LDA gives AgTe3 in No. 229 (remark: doubtful) a near-Fermi-level density of states (DOS, window half-width ≈ 0.4 eV) of 0.520 states/eV per atom. GGA-PBEsol predicts that Mg5In in P-62m has a near-Fermi-level density of states (DOS, window half-width ≈ 0.4 eV) of 0.379 states/eV per atom. GGA-PBEsol predicts that Sn substituting for Al (next to 1 Cu and 6 Pt) in Pt3CuAl4 in R3 (12.5% Sn) has a near-Fermi-level density of states (DOS, window half-width ≈ 0.4 eV) of 0.261 states/eV per atom. LDA predicts that a zinc-on-aluminum substitution in Al2SrSi2 in No. 164 (substituted fraction x = 1/12) has a near-Fermi-level density of states (DOS, window half-width ≈ 0.4 eV) of 0.185 states/eV per atom. optB86b-vdW predicts that an indium-on-magnesium substitution in Al3MgB8 in No. 191 (substituted fraction x = 1/4) (remark: doubtful: the k-mesh, or the interpolation on it, may be too coarse) has a near-Fermi-level density of states (DOS, window half-width ≈ 0.4 eV) of 0.119 states/eV per atom. GGA-PBE predicts that Nb3O8 in No. 65 (remark: doubtful) has a near-Fermi-level density of states (DOS, window half-width ≈ 0.4 eV) of 0.409 states/eV per atom. r²SCAN gives a titanium-on-niobium substitution in NbTaZr2N4 in No. 25 (substituted fraction x = 1/4) a near-Fermi-level density of states (DOS, window half-width ≈ 0.4 eV) of 0.348 states/eV per atom. GGA-PBEsol predicts that an oxygen-on-nitrogen substitution (next to 3 In and 3 Ti) in InTi2N3 in No. 164 (substituted fraction x = 1/12) has a near-Fermi-level density of states (DOS, window half-width ≈ 0.4 eV) of 0.295 states/eV per atom. GGA-PBEsol predicts that δ-WN in P-6m2 has a near-Fermi-level density of states (DOS, window half-width ≈ 0.4 eV) of 0.503 states/eV per atom. GGA-PBE predicts that a fluorine-on-oxygen substitution in Cu3InO2 in No. 166 (substituted fraction x = 1/8) has a near-Fermi-level density of states (DOS, window half-width ≈ 0.4 eV) of 0.163 states/eV per atom. GFN1-xTB (tight binding) predicts that a neutral C vacancy in Ge7C in P-43m (32-atom cell) has a near-Fermi-level density of states (DOS, window half-width ≈ 0.4 eV) of 0.343 states/eV per atom. GGA-PBE gives PtCoGeSi in No. 99 (remark: doubtful) a near-Fermi-level density of states (DOS, window half-width ≈ 0.4 eV) of 0.540 states/eV per atom. r2SCAN+rVV10 gives HfNi4As2 in P42/mnm a near-Fermi-level density of states (DOS, window half-width ≈ 0.4 eV) of 0.690 states/eV per atom. LDA predicts that PbGeCSi in No. 160 has a near-Fermi-level density of states (DOS, window half-width ≈ 0.4 eV) of 0.104 states/eV per atom. r²SCAN gives NiRu5Ti4 in No. 123 a near-Fermi-level density of states (DOS, window half-width ≈ 0.4 eV) of 0.524 states/eV per atom, a spin polarization near EF of -21.45 % and a largest local magnetic moment (spin contribution) of 1.066 Bohr magnetons. GGA-PBEsol gives a sodium-on-titanium substitution in ZrTi2N3 in No. 139 (substituted fraction x = 1/10) a near-Fermi-level density of states (DOS, window half-width ≈ 0.4 eV) of 0.349 states/eV per atom.